Computed values

Q: What does HSE06 on r²SCAN+rVV10 geometries give for the 180° domain wall on (010) in polar orthorhombic (Pca21) Hf0.5Zr0.5O2 (with the tetragonal pattern reversed and the polar layers shifted by half a cell, cations ordered in planes that alternate along c, at +1% biaxial strain across the polar axis) (remark: not checked against measurements; the cell's two walls differ)?
A: The domain wall energy is 328.2 mJ/m² and the domain-wall migration barrier for a one-step shift of the whole wall, with O staying in its cation tetrahedron is 217.4 mJ/m².

Q: What does HSE06 (relaxed in HSE06) give for oxygen interstitial in low-density a-InGaZnO4 with a density of 4.75 g cm⁻³ (at a site where it rests at charge 0 as a peroxide ion, with O bonded to Ga at 1.91 Å, In at 2.21 Å, and O bonded to Zn at 2.06 Å, In at 2.22 Å, Fermi level at the conduction band minimum, against ½O2) (remark: a learned potential made the glass; not checked against measurements, and a related check on crystals missed; one site in one model)?
A: The charged-state formation energy (q = 0) is 0.82 eV and the charged-state formation energy (q = -2) is -1.44 eV.